Task: estimate the HSE06 ΔSCF on r2SCAN+rVV10 geometries result for a surface Mg atom (bonded to 5 O, and to F of the adsorbate; 0.1 Å above the adsorbate-free surface's top heavy atom; one of 4 alike) beside intact adsorbed WF6 on bare MgO(100) (coverage 0.71 per nm²) (remark: its lab check passed, but had no case like this; its calibration, in a metal, may not carry over; a bond of the surface opens).
Answer: core-level Mg 2p3/2 binding energy (from the vacuum level of the adsorbate-free surface, calibrated to one measured line) 54.02 eV